Simulation summary

Within PBEsol on HSE06 geometries, a defect pair of a Sb substitutional and an interstitial C atom in diamond cubic Si (No. 227) (charge 0, spin 1/2, about Cs symmetry, nucleus: C with 3 Si at 1.77 to 1.80 Å, part of the defect, 1.77 Å from the atom with the most spin) is found to have a net spin on the atom (in its Voronoi cell) of 0.008 electrons.